According to HSE12s, Pt$_{2}$P (P4/mmm, no. 123) has a density of states within about 0.4 eV of the Fermi level of 0.302 states/eV per atom. At the r2SCAN level, Ti$_{3}$TaAl$_{2}$N$_{2}$ (P-6m2, no. 187) shows a density of states within about 0.4 eV of the Fermi level of 0.418 states/eV per atom. At the r2SCAN level, Ca$_{3}$Cu$_{2}$Be$_{2}$P$_{4}$ (P-3m1, no. 164) shows a density of states within about 0.4 eV of the Fermi level of 0.135 states/eV per atom, a shear modulus (Hill average) of 57.46 GPa, a Young's modulus (Hill average) of 140.1 GPa, an elastic constant C11 of 182.5 GPa, an elastic constant C12 of 46.86 GPa and an elastic constant C13 of 40.82 GPa. According to PBEsol, Co$_{8}$Pd$_{3}$ (C2/m, no. 12) has a density of states within about 0.4 eV of the Fermi level of 1.057 states/eV per atom, a spin polarisation near the Fermi level of -68.37 % and a largest spin moment on one atom of 1.754 μB.